crystal, case, theory, remark, result
the gas-phase dissociation PtMe3(OH)⁺ (rearranged) → PtMe2(OH) + CH3⁺, -, ωB97M-V//ωB97X-D3(BJ), not checked against measurements, energy change on dissociation at 0 K 4.08 eV
atomic Mo adsorbed on Mo(321), -, rev-vdW-DF2, -, shortest bond from adsorbate Mo to surface Mo 2.39 Å
an isolated pair of neutral S and Kr atoms, "lowest electronic state found, spin-unrestricted", scalar-relativistic r2SCAN, -, ⟨S^2⟩ at 0.5 Å separation 6.00; ⟨S^2⟩ at 0.6 Å separation 6.01; ⟨S^2⟩ at 0.7 Å separation 6.01; ⟨S^2⟩ at 0.8 Å separation 6.01; ⟨S^2⟩ at 0.9 Å separation 0.00; ⟨S^2⟩ at 1 Å separation 0.00
"Fe–Kr pair (neutral atoms, isolated)", "lowest state identified, atoms colliding head-on, vs. initial relative kinetic energy", scalar-relativistic MP2, "not checked against measurements; less sure, as one determinant describes the pair poorly", r_min(E = 1 eV) 2.348 Å; r_min(E = 3 eV) 1.910 Å
O-atom loss on electron ionization of gaseous MoO2S (products: MoOS⁺ + O + 2 e⁻), -, B2GP-PLYP-D3(BJ)//ωB97X-D3(BJ), not checked against measurements, thermochemical threshold E_th(0 K) 14.19 eV
"SiO2 (amorphous, ordinary density, from bond switching)", "one CH4 molecule, site of lowest insertion energy in one supercell, nearest atom of the unperturbed glass 3.2 Å from its center, tightest contact H–O 2.65 Å, thermal motion neglected", r2SCAN+rVV10, the glass is a bond-switching model, net Bader charge on the molecule 0.02 e; maximum intramolecular bond distance 1.094 Å; maximum displacement d_max of any glass atom 0.02 Å; strain energy E_strain of the host glass 0.00 eV
non-crystalline InGaZnO4, "O atom (bonded to 3 In and 1 Zn; 3.28 Å from the defect) at an O vacancy holding one H (charge +1; as H on metal; the missing O was bonded to 1 Ga and 3 Zn; nearest metals Zn at 1.8 Å, Zn at 1.9 Å, Zn at 2.6 Å, Ga at 3.0 Å and In at 3.4 Å)", LAK on r2SCAN geometries, such values missed their lab check; a learned potential made the glass, C_Q (e²qQ/h) of ¹⁷O -2.99 MHz
gaseous Sc(iBu)3, -, PBE0-D3(BJ), -, "Sc-L bond length (L bound through C) 2.188 Å; q(Sc) of the central atom, IAO 1.26 e; q(Sc) of the central atom from Bader analysis 1.83 e"
the aqueous cleavage of the Si-N bond of Si(NH2)2F-NHSiH3 (a cluster model of silicon nitride) by OH⁻, "1 further explicit water, etchant at 1 mol/L, associative path", DLPNO-CCSD(T)/CBS//B3LYP-D4 plus ωB97M-V/SMD solvation, "this method missed its lab check; in ωB97M-V/SMD it lies below a neighboring minimum, so is no barrier from that side; with so few waters the separated reactants lie too high, so the etchant seems too reactive", G(TS2) − G(separated reactants) for H transfer at 25 °C 17.5 kJ mol⁻¹; ΔG(isolated reactants → TS3) at 25 °C with Si-N bond breaking and H transfer in TS3 18.8 kJ mol⁻¹
"free-standing HfO2 slab (parent phase: polar orthorhombic Pca21, orientation: (001), cation layers: 6)", "polar c axis, 26 Å² surface cell with 4 H2O adsorbed per face and 1 H⁺ moved from the P+ face to the P− face", LDA on r2SCAN+rVV10 geometries, not checked against measurements; some molecules are loosely bound and turn easily; sensitive to the arrangement of H, electron potential energy in vacuum outside the positive polar surface minus that outside the negative one -0.08 eV
"clean Si(001)-2×1, with one Ga atom in the nearest like top site that isn't bonded to the site", "reaction GeH4(g) → GeH3* + H* (dissociative adsorption) at the two atoms of one dimer (bare Si and bare Si), 2.36 nm² cell", r2SCAN+rVV10, -, "transition-state interatomic distance of the Ge–Si bond made in the reaction 2.99 Å; transition-state interatomic distance of the H–Si bond made in the reaction 1.60 Å; R(Ge-H) in the transition-state geometry, bond broken 1.80 Å; ν_i(TS), lower bound 235 cm⁻¹"
one Hf atom on a free-standing 1H-MoS2 sheet missing one complete MoS_6 trigonal prism, -, RPBE on r2SCAN+rVV10 geometries, not checked against measurements; may not be converged; the empty opening is metastable; leaving the opening costs more, barrier to cross the sheet from its landing position 0.56 eV